Compound & Case & Theory & Remark & ¹⁷O quadrupole coupling constant (C_Q) [MHz] \\
\hline
a-InGaZnO4 (cooling rate 270 K/ps) & O atom (bonded to 1 Ga and 3 Zn; 3.47 Å from the defect) at interstitial H (charge -1; as a hydroxyl; nearest metals Zn at 2.4 Å, Ga at 2.4 Å, Ga at 2.5 Å, In at 2.7 Å and Zn at 2.7 Å) & HSE06 on r²SCAN geometries & such values missed their lab check; a learned potential made the glass; the structure isn't a minimum in HSE06; it may ionize in a larger cell; metals trap two of the electrons, and in HSE06 such forms are almost never as stable as charge +1 & 2.13 \\